Q: What does r²SCAN give for K2FeS2F (P-3m1)?
A: The atomic volume is 20.2 Å3/atom.

Q: What does r2SCAN+rVV10 give for Tl2Cr2TiSe6 (thallium chromium titanium selenide) (C2/m)?
A: The atomic volume is 24.5 Å3/atom.

Task: estimate the r2SCAN+rVV10 result for YInGa2Br6 (yttrium indium gallium bromide) (R3).
Answer: atomic volume 34.5 Å3/atom

Task: estimate the r²SCAN result for intermetallic Mg6Zn5Sn (Immm).
Answer: atomic volume 18.4 Å3/atom

Task: estimate the r²SCAN result for intermetallic Zr6MnAu2 (P-62m).
Answer: atomic volume 20.5 Å3/atom

Q: What does r²SCAN give for intermetallic SrCaAu10 (Pmmm)?
A: The atomic volume is 21.0 Å3/atom.

Q: What does r²SCAN give for intermetallic Ti2Co3Ga2 (R-3m)?
A: The atomic volume is 13.4 Å3/atom.

Q: What does r2SCAN+rVV10 give for Na2PaNpTe4 (sodium protactinium neptunium telluride) (P2/m)?
A: The atomic volume is 32.0 Å3/atom.